Q: What does r2SCAN+rVV10 give for a free-standing (10-10) film of 6 cation layers cut from wurtzite (P63mc) AlN (2×1 cell, with 2 H2O taken up on each face per 31 Å² cell) (remark: not checked against measurements)?
A: The total energy referenced to the bulk P63mc wurtzite crystal and isolated H$_2$O molecules (T = 0 K) is -144.1 meV per cation.

Task: estimate the LDA on r2SCAN+rVV10 geometries result for a free-standing (11-20) film of 10 cation layers cut from wurtzite (P63mc) GaN (with 3 H2O taken up on each face per 29 Å² cell) (remark: not checked against measurements).
Answer: total energy referenced to the bulk P63mc wurtzite crystal and isolated H$_2$O molecules (T = 0 K) -260.0 meV per cation